## L21 Ni2HfAl
r2SCAN meta-GGA results
remark: not checked against measurements
product of bulk resistivity and electron mean free path, ρ₀λ, for constant mean free path: 9.46 ×10⁻¹⁶ Ω m²

## Sc3SnC in Pm-3m, r2SCAN structure
DFT (PBEsol) results
product of bulk resistivity and electron mean free path, ρ₀λ, for constant mean free path: 19.8 ×10⁻¹⁶ Ω m²

## CsCl-type MgRh in Pm-3m, #221
RPBE results
remark: not checked against measurements
product of bulk resistivity and electron mean free path, ρ₀λ, for constant mean free path: 8.08 ×10⁻¹⁶ Ω m²

## BaGaGe in P63/mmc, #194, r²SCAN geometry
r2SCAN meta-GGA results
product of bulk resistivity and electron mean free path for current along a, with constant mean free path: 23.0 ×10⁻¹⁶ Ω m²
ρλ along the c axis at constant λ: 30.2 ×10⁻¹⁶ Ω m²
ratio λ/⟨σ⟩ of mean free path to direction-averaged conductivity (constant λ): 25.0 ×10⁻¹⁶ Ω m²

## YIr2Si2 in I4/mmm, r2SCAN structure
LAK results
product of bulk resistivity and electron mean free path for current along a, with constant mean free path: 21.5 ×10⁻¹⁶ Ω m²
ρλ along the c axis at constant λ: 12.3 ×10⁻¹⁶ Ω m²
ratio λ/⟨σ⟩ of mean free path to direction-averaged conductivity (constant λ): 17.2 ×10⁻¹⁶ Ω m²

## MgGa in I41/a, r2SCAN structure
r2SCAN meta-GGA results
product of bulk resistivity and electron mean free path for current along a, with constant mean free path: 14.3 ×10⁻¹⁶ Ω m²
ρλ along the c axis at constant λ: 24.0 ×10⁻¹⁶ Ω m²
ratio λ/⟨σ⟩ of mean free path to direction-averaged conductivity (constant λ): 16.6 ×10⁻¹⁶ Ω m²

## YCo2B2 in I4/mmm, r2SCAN structure
DFT (PBEsol) results
product of bulk resistivity and electron mean free path for current along a, with constant mean free path: 18.6 ×10⁻¹⁶ Ω m²
ρλ along the c axis at constant λ: 9.70 ×10⁻¹⁶ Ω m²
ratio λ/⟨σ⟩ of mean free path to direction-averaged conductivity (constant λ): 14.2 ×10⁻¹⁶ Ω m²

## Li9Al4 in C2/m, r2SCAN structure, axes b < c < a
DFT (PBEsol) results
ratio λ/⟨σ⟩ of mean free path to direction-averaged conductivity (constant λ): 20.9 ×10⁻¹⁶ Ω m²